Simulation summary

## AlCu2InNi2Ti2 [P-4m2], neutral Ti-site vacancy (8-fold site), 32-atom supercell, elemental reference states
PET-OMat-S (machine-learned potential) results
formation energy E_f: 1.89 eV

## Al3Ni2Ru3Ti2 [C2/m]
MACE-MPA-0 (machine-learned potential) results
formation energy per atom: -0.69 eV per atom

## Al2As2InSb [I-4m2]
SevenNet-l3i5 (machine-learned potential) results
atomic volume: 27.9 A^3/atom

## Zr2ZnIn [I4/mmm], (100) surface, 10.8 Å film
r2SCAN+SOC results
remark: doubtful: it includes the strain energy of another functional's geometry
surface energy per unit area: 1.51 J/m^2

## BrTe2ThTl(010) [P2_1/m], 4.4 Å thick
r²SCAN results
average distance from each atom to its closest neighbor: 3.033 angstrom
slab thickness between the outermost nuclei: 3.440 angstrom
shortest nearest-neighbor distance: 2.805 angstrom

## Nb2C [P-3m1], Sr substituting for Nb, 1 in 18
HSE results
energy of substitution: 5.36 eV

## HfNbS6Zr [P312], isolated sheet, 1-layer-thick film
HSEsol results
mean density of states in a window of roughly ±0.2 eV centred on EF: 0.395 states/eV per atom

## Ru2PtAl3 [P4/mmm]
GGA-PBEsol results
elastic stiffness c33: 366.5 GPa
elastic stiffness c44: 111.3 GPa
Poisson's ratio (Hill): 0.290
longitudinal sound speed in the polycrystalline material: 6.005 km s⁻¹
polycrystalline transverse sound velocity: 3.264 km s⁻¹
Debye temperature from elastic constants: 455.8 K

## CHfNbSn, (10-10)-oriented slab, ~8 Å thick, outermost Sn replaced by Al
r²SCAN results
theoretical bandgap energy: 0.00 eV

## BY(100) [Cmcm], 8.8 Å thick
HSE results
theoretical bandgap energy: 0.00 eV

## CdPSe2S [C2/m]
r2SCAN+D3(BJ) results
formation energy per atom: -0.48 eV per atom

## FeNi4Pt4(110) [I4/mmm], 11.1 Å thick
GGA-PBEsol results
mean density of states in a window of roughly ±0.2 eV centred on EF: 1.064 states/eV per atom
spin polarization near EF: -39.76 %
largest atomic spin magnetic moment: 2.980 μ_B

## MoPdPt(010) [Imm2], 9.8 Å thick
GGA-PBEsol results
work function Φ: 4.88 eV

## CrRe4Si3 [I4/mcm]
DFT-LDA results
remark: doubtful: it includes the strain energy of another functional's geometry
formation energy per atom: -0.19 eV per atom

## CoPdNi2 [R3m], (11-20) surface, 3.8 Å film
EAM (force field) results
surface energy per unit area: 1.94 J/m^2

## ClIPb [P3m1], isolated sheet, 2-layer stack
r2SCAN+rVV10 results
theoretical bandgap energy: 3.12 eV